First-principles data

1. tetragonal Au3Ni(110) slab (P4/mmm), film 10.2 angstroms in thickness: HSE06 computed band gap 0.00 eV
2. trigonal Al2InPSb2 (P3m1): LDA computed band gap 0.00 eV
3. tetragonal Fe5Ir(110) slab (P4/mmm), film 7.9 angstroms in thickness: PBEsol+DMFT computed band gap 0.00 eV
4. monoclinic NbS4Ti (P2/m): HSE06+D3(BJ) computed band gap 0.00 eV
5. cubic AlH6Lu (Fm-3m): PBEsol computed band gap 2.47 eV
6. monoclinic Hf3PtS8 (P2/m), sheet, number of layers: 2: HSE12 computed band gap 2.22 eV
7. monoclinic BiLuO4(100) slab (P2_1/c), film 7.6 angstroms in thickness: HSE06 computed band gap 1.95 eV
8. Ag2Zn8Ga (C2/m), (001) surface, 19.0 Å film: HISS computed band gap 0.00 eV
9. HfAg (P4/nmm), (001) surface, 6.5 Å film: r2SCAN+SOC computed band gap 0.00 eV
10. tetragonal FeTe4Y5 (I4/m): vdW-DF3-opt2 computed band gap 0.00 eV
11. Sc2HfPd3Ge3 (Amm2): HSE06 computed band gap 0.00 eV
12. In2Se, (001) film, about 9 Å thick, with Ag for the outermost In: HSE12s computed band gap 0.00 eV
13. tetragonal Ir2MoNi6Rh6W (I-42m): MS-PBEl computed band gap 0.00 eV
14. hexagonal CScSeY(11-20) slab (P6_3mc), film 3.6 angstroms in thickness: HSE06 computed band gap 2.10 eV
15. orthorhombic GeMgSr(100) slab (Pnma), film 7.8 angstroms in thickness: GW (G0W0 from r2SCAN) computed band gap 0.28 eV
16. CaH4O2Br2 (C2/m): r2SCAN0 computed band gap 7.18 eV
17. monoclinic AlO3V(100) slab (P2_1/m), film 19.6 angstroms in thickness: HISS (remark: not the ground state) computed band gap 3.77 eV
18. monoclinic Ca6SeTe5 (C2/m): HSE06 computed band gap 2.39 eV
19. ZrGe3, (001) film, about 10 Å thick: PBEsol computed band gap 0.00 eV
20. Ta (Im-3m), (001) surface, 14.8 Å film: HSEsol computed band gap 0.00 eV; vs experimental value: bulk Ta (Im-3m): band gap 0 eV (a metal, no gap)
21. tetragonal PtRhScY(110) slab (P4mm), film 9.4 angstroms in thickness: r2SCAN computed band gap 0.00 eV
22. rhombohedral CoPd2Sc4Zn(10-10) slab (R-3m), film 6.6 angstroms in thickness: HSE06 computed band gap 0.00 eV
23. monoclinic Bi2NaO6Ru(001) slab (P2_1/c), film 4.0 angstroms in thickness: HISS (remark: not the ground state) computed band gap 2.55 eV
24. rhombohedral CoCu (R-3m): HISS computed band gap 0.00 eV
25. triclinic ClHgTe (P-1): HSE06+D3 computed band gap 1.34 eV
26. rhombohedral AlGa3Mg2O8 (R-3m): r2SCAN computed band gap 4.30 eV
27. orthorhombic AuInSe3Sn (Cmcm): HISS+SOC computed band gap 1.13 eV
28. cubic Ba2INaO6(110) slab (Fm-3m), film 8.8 angstroms in thickness: HSE06 computed band gap 3.92 eV
29. Pb3Yb, (111) film, ca. 8 Å thick, outermost lead exchanged for tin: HISS computed band gap 0.00 eV
30. hexagonal ScZn2 (P6_3/mmc): HSE06 computed band gap 0.00 eV
31. MgLaPd2Zn (I-4m2), (100) surface, 4.0 Å film: SOGGA computed band gap 0.00 eV
32. monoclinic Ge2Hf2Ti (C2/m): PBEsol computed band gap 0.00 eV